Simulation summary

Se [R-3m], at 1 GPa by r²SCAN (remark: doubtful: it includes the strain energy of another functional's geometry) -> enthalpy relative to the P3221 structure 180.2 meV/atom
S [Pm-3m], at 4.5 GPa by GGA-PBEsol (remark: doubtful) -> enthalpy relative to the P3221 structure 232.8 meV/atom
rock salt HgTe [Fm-3m], at 0.5 GPa by PET-MAD-S 1.6 (machine-learned potential) -> enthalpy relative to the P3221 structure 94.58 meV/atom